Simulation summary

Crystal; Case; Functional; Remark; ΔEB(O 1s, initial state) with respect to the pristine-film O average [eV]; Initial-state chemical shift of the O 1s XPS binding energy from the same atom's defect-free value [eV]
low-density non-crystalline InGaZnO₄ (mass density 5.24 g/cm³); "O atom (of a hydroxyl; neighbours Zn at 1.95 Å (which has 4 O), Zn at 2.07 Å (4 O), In at 2.35 Å (6 O); H at 0.969 Å; 0.97 Å from the defect) at interstitial H (charge +1; as a hydroxyl; nearest metals Zn at 2.4 Å, Zn at 2.5 Å, In at 2.7 Å, Ga at 3.5 Å and In at 3.6 Å)"; r²SCAN; "not checked against measurements; a learned potential made the glass; without the cell's charged background, about 0.2 eV higher per unit of positive charge; with the core hole its sign may differ"; 1.33; 1.92